Simulation summary

DFT-LDA gives YCuSe$_2$ (P2$_1$/c) a calculated widest DOS gap near the Fermi level E$_F$ of 0.890 eV and a calculated HOMO-LUMO energy gap ΔE$_{HL}$ of 0.890 eV.
r²SCAN predicts that the (101) facet of ordered Ta$_{0.8}$Nb$_{0.2}$Ir (P4/mmm) (11.3 Å slab) has a mean nearest-neighbour distance of 2.680 Å, a z$_{max}$ − z$_{min}$ of the slab's atomic positions of 10.59 Å and a closest atom–atom distance of 2.611 Å.
r²SCAN predicts that the point defect Al$_\text{Cu}$ in L11 PtCu (1 out of 16) has a unit cell dimension a of 2.732 Å, a lattice parameter c of 12.68 Å, an average of the 12 shortest interatomic distances from the doping site of 2.698 Å and a relative variation of the volume per atom of 0.372 %.
BEEF-vdW predicts that the (110) facet of ZrTi$_2$Fe$_3$ (P4/mmm) (8.4 Å slab) has a workfunction of 4.4 eV.
r²SCAN gives RbKAgP (P2$_1$/m) a calculated E$_g$ of 1.5 eV.
GGA-PBEsol gives the point defect P$_\text{Bi}$ (q = 0) in Y$_3$PBi$_2$ (P$\bar{3}$m1) (periodic cell with 24 atoms) a density of states within about 0.4 eV of the Fermi energy of 0.255 states/eV per atom.
SevenNet-l3i5 (machine-learned potential) gives Hf2Zn2Ga (P4/mbm) an elastic stiffness coefficient c$_{44}$ of 59.26 GPa and a VRH Poisson's ratio of 0.385.
GGA-PBEsol predicts that the point defect Ta$_\text{Gd}$ in GdV$_2$O$_4$ (I4$_1$/amd) (1 out of 4) (remark: not the ground state) has a unit cell dimension a of 6.696 Å, a lattice parameter c of 6.628 Å, an average of the 4 shortest interatomic distances from the doping site of 2.082 Å and a relative variation of the volume per atom of -3.380 %.
HISS+SOC gives the (010) facet of CsZnInP$_2$ (C2/m) (8.3 Å slab) a calculated E$_g$^dir of 1.516 eV.
EV93 predicts that the point defect In$_\text{Pd}$ (q = 0) in Sc$_4$RhPd$_2$In (R$\bar{3}$m) (periodic cell with 32 atoms) has a density of states within about 0.4 eV of the Fermi energy of 0.674 states/eV per atom.
v2-sregTM gives Mg3Y3IrPt2 (P31m) a density of states within about 0.4 eV of the Fermi energy of 0.672 states/eV per atom.
GGA-PBEsol predicts that DyNi2Ge2 (I4/mmm) has a unit cell dimension a of 4.026 Å and a lattice parameter c of 9.665 Å. Experiment gives DyNi2Ge2 (I4/mmm) a = 4.035, c = 9.758 Å (CeAl2Ga2 type).